DFT results

Q: What does HISS give for N on O's site near the interface of amorphous HfO2 on amorphous SiO2 (1.3 Å into the amorphous HfO2 from interface 1, at a site bonded to 3 Hf) (remark: one site in one model; a metastable level in HSE06; a nearby site is lower; a lower state of another sort isn't counted; includes a wider rearrangement of the stack; not converged with the cell's size; an unsure charge correction; the same calculation in HSE06 missed its lab check)?
A: The transition level above valence band of amorphous HfO2 (+5/+4) is 2.30 eV and the transition level above valence band of amorphous HfO2 (+4/+3) is 2.19 eV.